First-principles data

We ran PBEsol on IrSi with an amorphous structure (prepared by the melt-quenching technique) (remark: a learned potential made the glass) and found that its representative Ir-to-nearest-Ir distance is 2.78 angstrom, its typical d(Ir–nearest Si) is 2.35 angstrom and its representative Si-to-nearest-Si distance is 2.67 angstrom.

When amorphous Ir20Al80 (melt-quenched) is calculated with PBEsol (remark: a learned potential made the glass), the representative Ir-to-nearest-Ir distance is 3.38 angstrom, the typical d(Ir–nearest Al) is 2.47 angstrom and the representative Al-to-nearest-Al distance is 2.65 angstrom.

We ran PBEsol on Al3Ir with an amorphous structure (prepared by the melt-quenching technique) (remark: a learned potential made the glass) and found that its representative Ir-to-nearest-Ir distance is 3.05 angstrom, its typical d(Ir–nearest Al) is 2.46 angstrom and its representative Al-to-nearest-Al distance is 2.66 angstrom.